{"compound": "3C-SiC", "space_group": "F-43m", "system": "Be on Si's site, 3C polytype, charge 0, spin 1, about C2v symmetry", "method": "r²SCAN on HSE06 geometries", "total beryllium spin population [electrons]": 0.11, "total carbon spin population [electrons]": 1.81, "total silicon spin population [electrons]": 0.07}